Compound  Symmetry  System  Functional  Remark  Result
Ti2La3Ge4N11  Pc  (111) slab  DFT-r2SCAN  may be polar  surface energy 1.4 J/m2
SnLaS  P4/nmm  (111) slab  r²SCAN+rVV10  -  work function 3.3 eV